First-principles data

## LiCuIn2Se4 (I-4), (001) in-plane biaxial strain of -0.5%
DFT (PBEsol) results
strain component in the direction normal to (001): 0.636 %

## tetragonal germanium(IV) oxide, (001) in-plane biaxial strain of +1.6%
DFT-LDA results
strain component in the direction normal to (001): -0.941 %

## TaMoCuAl5 (P4/mmm), (001) in-plane biaxial strain of -2%
DFT (r2SCAN) results
strain component in the direction normal to (001): 0.938 %

## Zn4ZrSb2As2 (P4/mmm), (001) in-plane biaxial strain of +1.5%
DFT (PBEsol) results
strain component in the direction normal to (001): -0.789 %

## WMoO6 (P4/nmm), -0.5% biaxial strain in the (001) plane
DFT (r2SCAN) results
strain component in the direction normal to (001): 0.552 %

## Li2FeCoP2 (P-4m2), (001) in-plane biaxial strain of -1%
DFT (PBE) results
strain component in the direction normal to (001): 0.595 %

## HfZrTiSiO8 (I-4m2), (001) in-plane biaxial strain of +1.6%
DFT (PBE) results
strain component in the direction normal to (001): -1.000 %

## Pb4C3Ge (P-4m2), (001) in-plane biaxial strain of +3%
DFT (PBEsol) results
strain component in the direction normal to (001): -3.369 %